## tetragonal ordered Ta$_{2}$Ge$_{0.5}$Si$_{0.5}$ (P4/mcc), (101) facet, d$_{slab}$ = 3.9 Å
PBEsol results
γ$_{surf}$: 2.46 J/m^2

## PbFCl-type yttrium oxychloride, (100) facet, d$_{slab}$ = 3.9 Å
PBEsol results
γ$_{surf}$: 0.43 J/m^2

## BaMoSbO6 (P312), (11-20) surface, 5.4 Å film
r²SCAN results
γ$_{surf}$: 0.59 J/m^2

## CaPbO3 (Pnma), (001) surface, 11.3 Å film
HISS results
remark: doubtful: it includes the strain energy of another functional's geometry
γ$_{surf}$: 1.10 J/m^2

## orthorhombic CdPb$_{2}$S$_{3}$ (Immm), (001) facet, d$_{slab}$ = 18.2 Å
r²SCAN results
γ$_{surf}$: 0.42 J/m^2

## rhombohedral Cd$_{3}$Hg$_{2}$S$_{2}$Te$_{3}$ (R3m), (11$\bar{2}$0) facet, d$_{slab}$ = 6.6 Å
mBEEF results
remark: doubtful: it includes the strain energy of another functional's geometry
γ$_{surf}$: 0.19 J/m^2

## hexagonal CuMg$_{3}$Y$_{2}$ (P6$_{3}$/mmc), (10$\bar{1}$0) facet, d$_{slab}$ = 5.1 Å
SG4 results
remark: doubtful: it includes the strain energy of another functional's geometry
γ$_{surf}$: 1.03 J/m^2

## orthorhombic Au$_{2}$CoLa$_{5}$ (Pbam), (010) facet, d$_{slab}$ = 12.4 Å
PBEsol results
γ$_{surf}$: 0.86 J/m^2

## tetragonal BiTe$_{3}$Y$_{4}$ (I4/mmm), (100) facet, d$_{slab}$ = 15.3 Å
LDA results
remark: doubtful: it includes the strain energy of another functional's geometry
γ$_{surf}$: 0.62 J/m^2

## orthorhombic AuNb$_{5}$ (Cmmm), (100) facet, d$_{slab}$ = 4.6 Å
vdW-DF3-opt1 results
remark: doubtful: it includes the strain energy of another functional's geometry
γ$_{surf}$: 2.26 J/m^2

## ScZr2Au6 (C2/m), (010) surface, 15.3 Å film
r2SCAN+SOC results
remark: doubtful: it includes the strain energy of another functional's geometry
γ$_{surf}$: 1.04 J/m^2

## ZnMoF6 (R-3), (11-20) surface, 7.8 Å film
HSE06 results
remark: doubtful: it includes the strain energy of another functional's geometry
γ$_{surf}$: 0.64 J/m^2

## V2In (I4/mmm), (110) surface, 4.5 Å film
optB88-vdW results
remark: doubtful: it includes the strain energy of another functional's geometry
γ$_{surf}$: 1.61 J/m^2

## baddeleyite titanium dioxide, (010) facet, d$_{slab}$ = 7.3 Å
SCAN results
remark: doubtful: it includes the strain energy of another functional's geometry
γ$_{surf}$: 2.14 J/m^2
experimental value: TiO2 (rutile, P42/mnm): mean surface energy 2.2 J/m² (anhydrous surface)

## In2Al3P3As2 (Cm), (010) surface, 4.0 Å film
PBEsol results
γ$_{surf}$: 0.63 J/m^2

## rhombohedral Br$_{6}$K$_{3}$La (R$\bar{3}$), (11$\bar{2}$0) facet, d$_{slab}$ = 16.5 Å
PBEsol results
γ$_{surf}$: 0.21 J/m^2

## monoclinic Ba$_{2}$MgSr$_{8}$ (C2/m), (110) facet, d$_{slab}$ = 12.1 Å
r²SCAN results
γ$_{surf}$: 0.39 J/m^2

## Pt3Si (Pnma), (001) surface, 13.8 Å film
BEEF-vdW results
remark: doubtful: it includes the strain energy of another functional's geometry
γ$_{surf}$: 1.68 J/m^2

## rhombohedral Ga$_{4}$HgP$_{4}$Se (R3m), (11$\bar{2}$0) facet, d$_{slab}$ = 5.8 Å
r²SCAN results
γ$_{surf}$: 0.73 J/m^2

## tetragonal GaPdRhZn (P4mm), (110) facet, d$_{slab}$ = 8.6 Å
SevenNet-l3i5 (machine-learned potential) results
γ$_{surf}$: 1.13 J/m^2

## orthorhombic O$_{8}$Ti$_{3}$W (Immm), (001) facet, d$_{slab}$ = 10.0 Å
HSE06 results
remark: doubtful: it includes the strain energy of another functional's geometry
γ$_{surf}$: 0.47 J/m^2

## cubic F$_{6}$FeY (Fm$\bar{3}$m), (001) facet, d$_{slab}$ = 8.2 Å
r2SCAN+rVV10 results
γ$_{surf}$: 0.64 J/m^2

## trigonal As$_{2}$Ga$_{3}$Sb (P31m), (10$\bar{1}$0) facet, d$_{slab}$ = 6.2 Å
r²SCAN results
γ$_{surf}$: 0.57 J/m^2

## Co2AgCu (R3m), (11-20) surface, 3.9 Å film
r2SCAN+rVV10 results
remark: doubtful: it includes the strain energy of another functional's geometry
γ$_{surf}$: 1.92 J/m^2

## rhombohedral AgAlLa$_{4}$Zn$_{2}$ (R$\bar{3}$m), (10$\bar{1}$0) facet, d$_{slab}$ = 4.6 Å
PET-MAD-S 1.6 (machine-learned potential) results
γ$_{surf}$: 0.89 J/m^2

## orthorhombic Ca$_{2}$GeS$_{4}$ (Fddd), (001) facet, d$_{slab}$ = 11.3 Å
PBEsol results
γ$_{surf}$: 0.41 J/m^2

## monoclinic Al$_{2}$As$_{3}$Ga$_{3}$Sb$_{2}$ (Cm), (010) facet, d$_{slab}$ = 8.3 Å
r²SCAN results
γ$_{surf}$: 0.65 J/m^2

## monoclinic BaCrCuTe$_{3}$ (P2$_{1}$/m), (010) facet, d$_{slab}$ = 6.3 Å
optB88-vdW results
remark: doubtful: it includes the strain energy of another functional's geometry
γ$_{surf}$: 0.66 J/m^2

## tetragonal CuHfSi$_{2}$ (P4/nmm), (100) facet, d$_{slab}$ = 3.7 Å
PET-OMAD-S (machine-learned potential) results
γ$_{surf}$: 1.75 J/m^2

## hexagonal MoN$_{3}$Ta$_{2}$ (P$\bar{6}$2m), (10$\bar{1}$0) facet, d$_{slab}$ = 13.4 Å
HSE06 results
remark: doubtful: it includes the strain energy of another functional's geometry
γ$_{surf}$: 2.93 J/m^2

## Mg2Pb3S3Se2 (R3m), (11-20) surface, 4.0 Å film
HISS+SOC results
remark: doubtful: it includes the strain energy of another functional's geometry
γ$_{surf}$: 0.15 J/m^2

## tetragonal Cu$_{4}$Mg$_{5}$Pd (P4/mmm), (110) facet, d$_{slab}$ = 6.6 Å
PET-OMat-S (machine-learned potential) results
γ$_{surf}$: 0.98 J/m^2